{"compound": "Ta(NH3)I5_ad on N-term. ε-TaN(10-11)", "method": "optB88-vdW//rev-vdW-DF2", "remark": "the same calculation in rev-vdW-DF2 missed its lab check; some starts fell apart, so it may be short-lived", "formation energy (against Ta(s), HI(g), NH3(g) and H2(g)) [eV]": -8.32}
{"compound": "c-CCCH(O)CHCH/Mo(321)", "method": "rev-vdW-DF2", "shortest bond from adsorbate O to surface Mo [Å]": 2.10, "shortest bond from adsorbate C to surface Mo [Å]": 2.19, "O-C bond length within the adsorbate [Å]": 1.46, "longest C-H bond length within the adsorbate [Å]": 1.11, "longest C-C bond length within the adsorbate [Å]": 1.56}